DFT-PBEsol run on anatase TiO2 [I41/amd] finished: full-QHA αV/3 at 300 K (PBEsol) = 6.1 ppm/°C, magnitude ratio of negative to positive mode contributions to the CTE at 300 K (PBEsol) = 12 %, axial CTE spread (three axes, 300 K, PBEsol) = 3.0 ppm/°C; vs measured: linear thermal expansion coefficient = 10.2 10⁻⁶/K (anatase, polycrystal)